Computed values

formula  symmetry  system  functional  remark  result
tetragonal-phase Hf₀.₅Zr₀.₅O₂ with space group P42/nmc  -  fully relaxed Hf₁₆Zr₁₆O₆₄ supercell, one special quasi-random structure  GGA-PBEsol  -  shortest edge of the pseudocubic cell 5.057 Å; middle edge of the pseudocubic cell 5.057 Å; longest edge of the pseudocubic cell 5.173 Å
fcc Rh  -  V_Rh-mediated Ag_Rh diffusion, path: the lowest for long-range travel  RPBE  -  migration barrier 1.75 eV
reaction MoOCl4* + Si* → MoOCl3* + SiCl* on Mo/Si-terminated tetragonal MoSi2(110)  -  -  rev-vdW-DF2  this method puts whole depositions too far uphill  reaction energy (each species adsorbed separately) -0.33 eV
gas-phase dissociative electron attachment e⁻ + SnEtCl → SnEt⁻ + Cl  -  -  B2GP-PLYP-D3(BJ)//ωB97X-D3(BJ)  not checked against measurements  thermochemical threshold energy at 0 K 3.09 eV
low-density amorphous InGaZnO₄ (5.24 g/cm³)  -  Ga atom (neighbours O at 1.90, 1.92, 2.04 and 2.05 Å; H at 1.55 Å; nearest metal In at 2.93 Å; 1.55 Å from the defect) at interstitial H (charge -1; as H on metal; nearest metals Ga at 1.5 Å, Zn at 2.7 Å, Ga at 2.8 Å, Ga at 3.0 Å and In at 3.0 Å)  r²SCAN  not checked against measurements; a learned potential made the glass; usually not the lowest form at this charge; without the cell's charged background, about 0.2 eV higher per unit of positive charge; with the core hole its sign may differ  initial-state Ga 1s binding-energy shift (relative to its element's mean in the defect-free film) 0.23 eV; initial-state Ga 1s binding-energy shift (relative to the same atom without the defect) 0.23 eV
2×1 reconstruction of the clean Si(001) surface  -  reaction Si2H6(g) → Si2H5* + H* (dissociative adsorption) at neighbouring atoms of two dimers in one row (bare Si and bare Si), 2.36 nm² simulation cell  r²SCAN+rVV10  not checked against measurements  adsorption energy before reaction (negative if bound) -0.63 eV; reaction energy (from the separated reactants to the product) -2.22 eV
an isolated pair of neutral Ne and Zn atoms  -  lowest electronic state found, head-on collision, by centre-of-mass energy  scalar-relativistic CCSD(T)  not checked against measurements  distance of closest approach (at 1 eV) 2.006 Å; distance of closest approach (at 3 eV) 1.649 Å; distance of closest approach (at 10 eV) 1.335 Å; distance of closest approach (at 30 eV) 1.096 Å; distance of closest approach (at 100 eV) 0.853 Å; distance of closest approach (at 300 eV) 0.623 Å
Si dangling bond (backed by two Si and one O) with P in place of the Si near the interface of Al2O3 on Si(001)  -  interface 2 (lower Si(001) face in contact with Al₂O₃), 0.6 Å into the Si  HSE  one site in one model; not checked against measurements  passivation reaction energy (negative if exothermic) exchanging atoms with black P and Si (Fermi level at mid-gap of Si) -0.77 eV
4H-SiC(0001), with one H on each top Si atom  -  reaction Si-H* + RuCp2 → Si-Ru(C5H5)* + CpH (RuCp2 = bis(cyclopentadienyl)ruthenium), 0.98 nm² cell  optB88-vdW//r²SCAN+rVV10  r2SCAN+rVV10 missed its lab check on barriers; a higher saddle may lie on the way; on the hexagonally stacked one of this polytype's two terraces  activation barrier (from the adsorbed state) 2.97 eV; transition-state energy (relative to the separated reactants) 2.45 eV
the gas-phase abstraction Ir(EtCp)(cod) + CH3 → Ir(cyclo[C(CHCH3)CHCHCHCH])(cod) + CH4  -  cod: 1,5-cyclooctadiene  PBE0-D3(BJ)//ωB97X-D3(BJ)  the same calculation in ωB97M-V missed its lab check on transition metals' reaction enthalpies  reaction enthalpy at 298 K -69.2 kJ/mol
isolated W adatom on single-layer WSe₂  -  -  transition-state theory on PBEsol with r²SCAN+rVV10's prefactor  the same calculation in r2SCAN+rVV10 missed its lab check on barriers; the adatom is metastable, as it's lower once it enters or rearranges the surface  rate per path of hopping in the easiest direction (25 °C) 99000 s⁻¹; rate per path of hopping in the easiest direction (100 °C) 3.4e+06 s⁻¹; rate per path of hopping in the easiest direction (250 °C) 2e+08 s⁻¹; rate per path of hopping in the easiest direction (400 °C) 1.8e+09 s⁻¹
amorphous 2:1:2 indium-gallium-zinc oxide  -  hydroxyl's O at an O vacancy holding two H (charge +2)  LAK on r²SCAN geometries  such values missed their lab check; a learned potential made the glass; some sites aren't minima in HSE06  size of the quadrupole coupling C_Q of ¹⁷O (mean over 4 sites) 4.53 MHz; size of the quadrupole coupling C_Q of ¹⁷O (lowest of 4 sites) 3.58 MHz; size of the quadrupole coupling C_Q of ¹⁷O (highest of 4 sites) 5.28 MHz; scatter (1σ) of the size of the quadrupole coupling C_Q of ¹⁷O (over 4 sites) 0.74 MHz
amorphous SiO₂ with 4.1 OH groups per square nanometer  -  reaction O-H* + SiMe3Cl → O-SiMe3* + HCl (first ligand exchange), 1.45 nm² simulation cell  rev-vdW-DF2//r²SCAN+rVV10  r2SCAN+rVV10 missed its lab check on barriers; one patch of a glass that a learned potential made; the reference surface relaxed to a lower form  activation barrier (from the adsorbed state) 1.29 eV; transition-state energy (relative to the separated reactants) 0.48 eV; reverse barrier (from the adsorbed products) 0.99 eV; overall barrier (largest rise from any state to a later one, desorption included) 1.29 eV
wurtzite GaN doped with Ti (18.8% of cation sites), charge-compensated by cation vacancies (6.25% of cation sites)  -  fully relaxed Ga₃₆Ti₉N₄₈ supercell, one special quasi-random structure  r²SCAN+rVV10  -  volume per cation site 22.97 Å³; c/a ratio 1.603; mean internal parameter u 0.3815
conversion of the ring species cyclo[C(CHCH₂)CHCHCHCH]* to cyclo[C(CHCH)CHCHCHCH]* with release of H* onto Ir(211)  -  -  rev-vdW-DF2  this method missed its lab check  activation barrier from the adsorbed reactant 0.68 eV
interstitial hydrogen close to the interface of SiO₂ with the (001) face of silicon (model 2)  -  7.3 Å from interface 1 into the Si, q = +1: bonded to 2 Si, q = -1: bonded to 1 Si  r²SCAN  one site in one model; its depth differs with its charge; the same calculation in HSE06 missed its lab check  transition level above valence band of Si (+1/-1) 0.58 eV
Bi6 cluster adsorbed on the clean (1̄11) surface of monoclinic HfO₂  -  lowest-lying isomer found, unreacted with the support  HSE06+D3(BJ)//r²SCAN+rVV10  the same calculation in r2SCAN+rVV10 missed its lab check  binding energy per atom against isolated adatoms (positive if bound) 1.31 eV; binding energy per atom against free atoms (positive if bound) 2.49 eV; energy to split into adsorbed clusters of 4 and 2 atoms 0.87 eV
perovskite-structured SrTiO₃  -  coherently strained (111) film, biaxial ε∥ = -1%, C2/c symmetry  r²SCAN+rVV10  not checked against measurements; its symmetry isn't settled  share of O in the valence band edge 0.98; share of Ti in the conduction band edge 0.93
gas-phase reaction Ir(C5Me5)(CO)2 + NH3 → Ir(NH2)(CO)2 + C5Me5H  -  -  ωB97M-V//PBE0-D3(BJ)  not checked against measurements; the saddle lies below the separated products; the barrier from the reactants' complex may be much higher  activation enthalpy at 298 K (one step, from separated reactants) 148.1 kJ/mol; Gibbs energy of activation at 298 K and 1 bar (one step, from separated reactants) 196 kJ/mol; Gibbs energy of activation at 500 K and 1 bar (one step, from separated reactants) 230 kJ/mol; Gibbs energy of activation at 700 K and 1 bar (one step, from separated reactants) 263 kJ/mol
Mn on the Al site at the Σ3 (111)[11̄0] symmetric tilt grain boundary of CsCl-type NiAl  -  segregant areal density 3.52 nm^-2  PBEsol + Landauer transport  the same calculation in r2SCAN missed its lab check on pure metals' clean boundaries; what a magnetic solute adds depends strongly on the functional; may not be converged  specific resistance of one spin channel alone (spin up) 1.46 fΩ m²; specific resistance of one spin channel alone (spin down) 2.71 fΩ m²
H interstitial in an amorphous In-Ga mixed oxide (In:Ga = 3:1 by moles of metal)  -  q = -1, hydroxyl site: O coordinated by In (2.23 Å), In (2.24 Å), In (2.35 Å), next O 1.47 Å away from H  r²SCAN  a learned potential made the glass; this method's wavenumbers just missed their lab check  harmonic O-H stretch wavenumber 2466 cm-1; O-H bond length 1.027 Å; Bader charge of H 0.61 e
the gas-phase dissociative ionization e⁻ + MoO2Cl(OEt) → MoOCl(OEt)⁺ + O + 2 e⁻  -  -  CCSD(T)//ωB97X-D3(BJ)  not checked against measurements; some of this molecule's thresholds have a large triples correction  thermochemical threshold energy at 0 K 14.43 eV
interstitial O₂ molecule in 1:3:2 amorphous In-Ga-Zn oxide (ratio In:Ga:Zn)  -  site bordering a void, geometry at charge 0: spin-triplet O₂, both O atoms without metal bonds  HSE06 (relaxed in HSE06)  a learned potential made the glass; not checked against measurements, and a related check on crystals missed; one site in one model  effective correlation energy U -0.20 eV
near-interfacial H_i defect in an a-Al₂O₃/a-InGaZn₄O₇ stack  -  4.5 Å from interface 1 in a-Al₂O₃, bonded to 1 O for q = +1 and to 2 Al for q = -1  HSE  one site in one model; one charge is only metastable; this method missed its lab check; includes rebonding  mass-weighted displacement ΔQ between the charge states (+1/-1) 10.9 amu^½ Å
IrAl  Pm-3m  free-standing 1.47 nm diameter [100] nanowire, 38 atoms per repeat, as Al19Ir19  PBEsol on rescaled r²SCAN geometries  not checked against measurements  excess energy over the bulk crystal (0 K) 0.605 eV/atom; excess energy per nominal surface area (0 K) 2.67 J/m²
amorphous 1:2:1 indium-gallium-zinc oxide  -  O atom (neighbours Ga at 1.92 Å (which has 5 O), Zn at 1.94 Å (5 O), In at 2.28 Å (5 O), In at 2.29 Å (5 O); 2.97 Å from the defect) at an O vacancy (charge +1; the missing O was bonded to 3 In; nearest metals In at 2.0 Å, In at 2.2 Å, In at 2.8 Å, Ga at 3.3 Å and Ga at 3.9 Å)  LAK on r²SCAN geometries  a learned potential made the glass; this form is never the stable one in HSE06  net s spin on the atom (in its PAW sphere) 0.009 electrons; net p spin on the atom (in its PAW sphere) 0.076 electrons
B2 ZnAg  -  geometry optimized at the r²SCAN level  GGA-PBEsol  -  ballistic conductance per area (across the (001) plane) 0.925 ×10¹⁵ S/m²; ballistic conductance per area (across the (110) plane) 0.902 ×10¹⁵ S/m²; ballistic conductance per area (across the (111) plane) 0.955 ×10¹⁵ S/m²
decomposition of chemisorbed or physisorbed Al(CH₃)₂ClF to surface-bound Al(CH₃)₂F and Cl on Al/Rh-terminated RhAl(110)  -  -  harmonic transition-state theory on r²SCAN+rVV10//rev-vdW-DF2  the same calculation in rev-vdW-DF2 missed its lab check on barriers  log10 of the forward rate constant in s⁻¹ (200 °C) 8.1; log10 of the forward rate constant in s⁻¹ (300 °C) 8.9; log10 of the forward rate constant in s⁻¹ (400 °C) 9.5; log10 of the backward rate constant in s⁻¹ (300 °C, per site at unit coverages) 5.8
reaction Al(N(CH3)2)(CH3)2* → Al(N(CH3)2)(CH3)* + CH3* on Al-terminated Al3Ta(110)  -  -  harmonic transition-state theory on r²SCAN+rVV10//rev-vdW-DF2  the same calculation in rev-vdW-DF2 missed its lab check on barriers; an earlier saddle may be higher; no saddle was found on the path  log10 of the forward rate constant in s⁻¹ (200 °C) 12.1; log10 of the forward rate constant in s⁻¹ (300 °C) 12.7; log10 of the forward rate constant in s⁻¹ (400 °C) 13.1; log10 of the backward rate constant in s⁻¹ (300 °C, per site at unit coverages) 13.1; log10 of the reaction probability per collision from the gas (300 °C) 0.0
an O vacancy with added N near the interface of amorphous HfO2 on amorphous InGa3Zn2O8  -  2.5 Å into the amorphous InGa3Zn2O8 from interface 1  HISS  one site in one model; includes a wider rearrangement of the stack; a lower structure may be missing; its depth differs with its charge; not checked against measurements  binding energy (positive if bound) relative to a free N atom (Fermi level at the VBM of amorphous InGa3Zn2O8) 8.43 eV; binding energy (positive if bound) relative to a free N atom (Fermi level at mid-gap of amorphous InGa3Zn2O8) 4.62 eV
CoCl₂ (101̄4) surface  -  reaction Co(PEt3)* + 2 Cl* → Co vacancy + CoCl2(PEt3)(g) at a top Co atom (originally bonded to 5 Cl), in-plane supercell area: 1.49 nm2  rev-vdW-DF2//r²SCAN+rVV10  not checked against measurements; another spin state is close in energy; its electronic state is in doubt  desorption energy of the etch product 2.15 eV
elementary step HF* → F* + H* on the Ru/Si-terminated (110) surface of RuSi in the CsCl structure  -  -  RPBE//rev-vdW-DF2  not checked against measurements  reaction energy (each species adsorbed separately) -0.67 eV